DFT results

SiH3(NEt2) adsorbed on Si0.5Ge0.5(100)-(2×1), with one H on each dimer atom (coverage 0.82 per nm², intact) was studied in r2SCAN+rVV10 (remark: one random arrangement of the alloy), where its shortest nonbonded H···Ge distance between adsorbate H and surface Ge equals 3.08 Å. Within binary-encounter-Bethe (BEB) theory on Hartree-Fock orbitals with an ωB97M-V threshold, gaseous HfO (name: hafnium monoxide) (remark: not checked against measurements; Hartree-Fock's electronic state may differ from DFT's) is found to have a kiz (Maxwellian, Te = 2 eV) of 7.5e-16 m³/s, a kiz (Maxwellian, Te = 3 eV) of 4e-15 m³/s, a kiz (Maxwellian, Te = 5 eV) of 1.7e-14 m³/s and a kiz (Maxwellian, Te = 10 eV) of 6.4e-14 m³/s. Within B2GP-PLYP-D3(BJ)//ωB97X-D3(BJ), the gas-phase ion-pair formation e⁻ + CF3CH=CF2 → CF2=CH⁻ + CF3⁺ + e⁻ (parent molecule: 1,1,3,3,3-pentafluoropropene) (remark: not checked against measurements) is found to have a thermochemical threshold at 0 K of 11.89 eV. the gas-phase ion-pair formation e⁻ + Nb(NtBu)H3 → NbH3⁻ + NtBu⁺ (rearranged) + e⁻ was studied in ωB97M-V//ωB97X-D3(BJ) (remark: not checked against measurements; unsure, as CCSD(T) disagrees; the double hybrid and the other functionals disagree), where its thermochemical threshold at 0 K equals 10.45 eV. The band of the Si-H stretch of SiH bonded to three Si (5 modes per cell) at the reacting site before the step Si-H* + SiMe3(NMe2) → Si-SiMe3* + HNMe2 on H–Si(111) (one Si–H bond per surface Si) (1.2 nm² cell) was studied in r2SCAN+rVV10, where its mean length of the bonds involved in the stretch equals 1.495 Å and its axial component of the bond's Cartesian interatomic force constant equals 15.9 eV/Å². the reaction Ti(C2H5)F3* → Ti(C2H4)F3* + H* on Al-terminated γ-TiAl(110) was studied in r2SCAN+rVV10//rev-vdW-DF2 (remark: the same calculation in rev-vdW-DF2 missed its lab check; the barrier may be too low, as DFT didn't follow the whole path; the slab's lower magnetic state isn't used), where its transition-state energy relative to the adsorbed reactant equals 0.80 eV. Within PBE0-D3(BJ), the gas-phase reaction MoOCl3 → MoOCl2 + Cl is found to have an enthalpy of reaction at 298 K of 325.8 kJ/mol and a reaction entropy at 298 K and 1 bar of 128 J/(mol K). Within r2SCAN+rVV10, the reaction N-H* + Ru(EtCp)2 → N-Ru(EtCp)* + EtCpH (Ru(EtCp)2 = bis(ethylcyclopentadienyl)ruthenium) on amorphous Si3N4 with surface densities of 4.3 NH2 and 4.3 NH per nm² (1.16 nm² cell) (remark: this method missed its lab check on barriers; a higher saddle may lie on the way; a lower path may exist; its edge-sharing tetrahedra may be unusually reactive; one patch of a glass that a learned potential made; the slab has a lower form) is found to have a transition-state energy relative to the separated reactants of 1.61 eV. Na adatom on free-standing 1H-MoS2 monolayer with a θ = 21.8° 5-7 tilt GB featuring Mo-Mo bonds was studied in RPBE on r2SCAN+rVV10 geometries (remark: the same calculation in r2SCAN+rVV10 missed its lab check), where its depth of the deepest binding site below the free-atom energy (positive if bound) equals 2.29 eV, its transition-state energy for penetration relative to the free atom equals 2.64 eV, its energy change from an adatom on the pristine sheet to the most stable site equals -1.42 eV and its relative energy of the pass-through transition state (zero: adatom on pristine sheet) equals 3.51 eV. an isolated pair of neutral Ca and Ta atoms (lowest electronic state found, classical scattering by the repulsive part of the potential, by centre-of-mass energy) was studied in scalar-relativistic CCSD(T) (remark: not checked against measurements; less sure, as one determinant describes the pair poorly), where its transport cross section at 100 eV equals 4.27 Å², its transport cross section at 300 eV equals 2.64 Å², its transport cross section at 1000 eV equals 1.44 Å² and its transport cross section at 3000 eV equals 0.754 Å². The initial uptake of MoOF4 after the inhibitor acetylacetone (enol) (100 Pa; a full layer wherever it stays) on W(110) (bare) against a-Si3N4 terminated by NH2 at 4.3 per nm² and NH at 4.3 per nm² (precursor at 10 Pa) was studied in transition-state theory on r2SCAN+rVV10 (no better than guessing on published processes) (remark: this method missed its lab check on sticking probabilities; first steps on ideal surfaces, not a film's selectivity; one patch of a glass that a learned potential made; the limits are for a further step that takes 1 s or no time; the slab has a lower form; this approach missed its lab check on selectivity; uptake on W(110) may be too high), where its lower bound on the uptake rate on W(110) relative to that on Si3N4 at 550 °C, as log10 equals 3.6 and its orders of magnitude by which uptake on W(110) is faster than on Si3N4 at 550 °C, upper limit equals 6.4. Within r2SCAN on r2SCAN+rVV10 geometries, the reaction Si-CH3 + H2 → Si-H + CH4 of one molecule with one Si-CH3 bond in OSG (SiCOH) with one methyl group per Si atom (modeled as Si22C22O33H66) (mean over 3 typical bonds) (remark: barely checked against measurements; the glass is a bond-switching model; probably about 0.2 eV too low, to judge by coupled cluster on molecules) is found to have an energy of the transition state with respect to the separated reactants (free molecule and glass) of 3.10 eV and a reaction barrier measured from the molecule's most stable state beside the bond of 3.05 eV. an isolated pair of neutral Ar and Bi atoms (lowest electronic state found, relative to the separate atoms) was studied in scalar-relativistic PBE0 (remark: not checked against measurements; lacks spin-orbit coupling, which matters here), where its V(r = 1 Å) equals 193.0 eV, its V(r = 1.1 Å) equals 131.7 eV, its V(r = 1.2 Å) equals 91.08 eV, its V(r = 1.3 Å) equals 63.30 eV, its V(r = 1.4 Å) equals 44.07 eV and its V(r = 1.5 Å) equals 30.72 eV. Within hybrid DFT (HSE06), a Si atom (bonded to 2 O at 1.57 to 1.65 Å and 2 C at 1.87 Å; 0.8 Å into the 3C-SiC from the interface) in a stack of SiO2 on 3C-SiC(001) (remark: one small model of the interface) is found to have a q_IAO(Si) in the ground state of 1.50 e. Within PBEsol on HSE06 geometries, a Ga_Ti center in rutile (TiO2) (charge 0, spin 1/2, about C1 symmetry, nucleus: Ga with 6 O at 1.93 to 2.04 Å, part of the defect, 2.04 Å from the atom with the most spin) is found to have an e²qQ/h for ⁶⁹Ga of -8.33 MHz and an atomic spin population (Voronoi partitioning) of -0.005 electrons. Within DFT (r2SCAN), monoclinic (P21/c) Hf0.5Zr0.5O2 with La on 6.25% of the cation sites and compensating vacancies on 1.56% of the O sites (clamped to the polar phase's (111) plane at +3% biaxial strain, in its own lowest orientation, one quasi-random Hf15Zr15La2O63 cell) (remark: not checked against measurements) is found to have a calculated band-gap energy (counting any defect levels) of 4.1 eV. Ir (#225) (under a constant hydrostatic tension of 2 GPa, in tension along [111], other stresses relaxed, stress and strain counted from the hydrostatic state) was studied in DFT (r2SCAN) (remark: past the first instability in r2SCAN), where its ΔV/V0 at 22.5% tensile strain equals 15.1 %. Within LAK + Boltzmann transport with a constant relaxation time, ScCu2Si2 (I4/mmm) (r2SCAN structure) (remark: the same calculation in r2SCAN missed its lab check on Hall coefficients for a constant mean free path) is found to have an ordinary RH at 295 K (H ∥ a, low-field limit, negative if electron-like) of 2.23 ×10⁻¹⁰ m³/C, a normal Hall coefficient at 295 K in a weak magnetic field parallel to c (negative for n-type conduction) of 0.514 ×10⁻¹⁰ m³/C and a 295 K ordinary Hall coeff. (low field, avg. over directions, − for electrons, + for holes) of 1.66 ×10⁻¹⁰ m³/C. The band of the Si-O stretch of OH bonded to Si (mixed with the motion of the slab's own bonds; the higher in wavenumber of 2 such; one mode per cell) at the reacting site before the step O-Hf(C5H5)(NMe2)2* → O-HfH(C5H5)(NMe2)* + MeN=CH2 (earlier: HfCp(NMe2)3 binds at O-H and loses NMe2 as HNMe2) on α-cristobalite SiO2(101) with 4.9 single silanols per nm² (1.6 nm² cell) was studied in r2SCAN+rVV10, where its mean length of the bonds involved in the stretch equals 1.609 Å, its axial component of the bond's Cartesian interatomic force constant equals 27.8 eV/Å² and its share of the assigned vibration in the band equals 62 %. An O atom (neighbours Ga at 1.87 Å (which has 4 O), In at 2.13 Å (4 O), In at 2.15 Å (4 O); 3.08 Å from the defect) at an O vacancy (charge +1; the missing O was bonded to 1 In, 1 Ga and 1 Zn; nearest metals Zn at 1.9 Å, In at 2.1 Å, Ga at 2.1 Å, Ga at 3.1 Å and Zn at 3.7 Å) in low-density amorphous structure of InGaZnO4 at 4.75 grams per cubic centimetre was studied in HSE06 on r2SCAN geometries (remark: a learned potential made the glass; this form is never the stable one in HSE06), where its s-orbital spin population in the atom's PAW sphere equals 0.013 electrons and its p-electron spin moment of the atom within its PAW sphere equals 0.069 electrons. Within r2SCAN-D4//PBE0-D3(BJ), the gas-phase reaction BCl3 + H2S → BCl2(SH) + HCl (remark: not checked against measurements) is found to have an enthalpy of reaction at 298 K of 5.9 kJ/mol. the decomposition of adsorbed Ni(cyclo[C(CHCH3)CHCHCHCH]) to an adsorbed nickel atom and adsorbed cyclo[C(CHCH3)CHCHCHCH] on the NiAl(110) surface terminated by both aluminum and nickel was studied in harmonic transition-state theory on rev-vdW-DF2 (remark: this method missed its lab check on barriers; DFT didn't follow the whole path), where its log10 kf(200 °C) in s⁻¹ equals -1.0, its log10 kf(300 °C) in s⁻¹ equals 1.4, its log10 kf(400 °C) in s⁻¹ equals 3.2 and its log10(k_rev/s⁻¹) at 300 °C, per site at unit coverages equals 10.1. wurtzite-structure AlN containing 16.7 at.% boron and 16.7 at.% lutetium relative to total cations (stress-free, one quasi-random Al32B8Lu8N48 cell, single domain) was studied in DFT (PBEsol) (remark: not checked against measurements), where its C11 equals 287 GPa, its C12 equals 130 GPa, its C13 equals 108 GPa, its C33 equals 237 GPa and its C44 equals 95 GPa. Isopropoxodimethylaluminium adsorbed on a full inhibitor layer of aniline (bound by aniline → C6H6N* + ½ H2; 1.9 per nm²), less one molecule per cell, on bare (0001) face of ruthenium (1.57 nm² cell) was studied in r2SCAN+rVV10, where its shortest distance from the molecule's C to the surface's Ru equals 2.25 Å, its shortest distance from the molecule's Al to the surface's Ru equals 2.55 Å, its precursor Al height relative to the top of the undisturbed layer (highest heavy atom) equals -0.1 Å and its net Bader charge of the adsorbed molecule equals 0.24 e.